Simulation summary

According to r2SCAN+rVV10, amorphous silicon aluminum calcium oxynitride (Al/(Si+Al+Ca) = 0.24, Ca/(Si+Al+Ca) = 0.15, N/(N+O) = 0.16) (remark: a learned potential made the glass) has a Cahill-Pohl minimum thermal conductivity at 300 K of 1.2 W/(m K), a Cahill-Pohl minimum thermal conductivity at high temperature of 1.4 W/(m K), a longitudinal speed of sound of 6.55 km/s and a transverse speed of sound of 3.79 km/s. At the r2SCAN+rVV10 level, amorphous Si0.89Ba0.11O1.89 (remark: a learned potential made the glass) shows a mean Born charge (Ba) of 2.56 e, a mean Born charge (O) of -1.65 e and a mean Born charge (Si) of 3.18 e.